Formula & Case & Functional & Remark & Result \\
\hline
Si dangling bond (backed by two Si and one O) near the interface of SiO2 on Si(001) (model 3) & 0.7 Å into the Si from interface 2, total charge 0, reaction: Si• + H2O → Si-OH + H & LC-ωPBE & one path at one site in one model; the released atom ends up bonded, not free; an end point may not be fully relaxed; more than one step, with one saddle converged; not checked against measurements & forward barrier 0.09 eV \\
SiO$_{2}$/Si$_{0.75}$Ge$_{0.25}$(110) interface with the Si$_{0.75}$Ge$_{0.25}$ strained to Si & Si dangling bond (backed by three Si, a centre of the Pb family) near the interface, 0.9 Å into the Si0.75Ge0.25 from interface 1, total charge 0, reaction: Si• + HF → Si-F + H & DFT-r2SCAN & one path at one site in one model; the released atom ends up bonded, not free; not checked against measurements & forward barrier 1.03 eV; reverse barrier 1.20 eV; reaction energy (final less initial state) -0.17 eV \\